{"compound": "orthorhombic MgAlB4", "space_group": "Immm", "system": "(100) face, thickness t = 6.1 Å", "method": "GGA-PBEsol", "work function [eV]": 4.65}
{"compound": "Li3Mg2", "system": "thin (110)-oriented layer, ca. 9 Å thick", "method": "GGA-PBEsol", "work function [eV]": 3.26}
{"compound": "trigonal Si3CGe2", "space_group": "P3m1", "system": "(11-20) face, thickness t = 9.1 Å", "method": "GGA-PBEsol", "work function [eV]": 4.52}
{"compound": "hexagonal molybdenum mononitride", "space_group": "P63/mmc", "system": "(11-20) face, thickness t = 5.7 Å", "method": "GGA-PBE", "work function [eV]": 4.19, "lab value": "MoN (phase not stated): work function = 5.33 eV (capacitor top electrode material)"}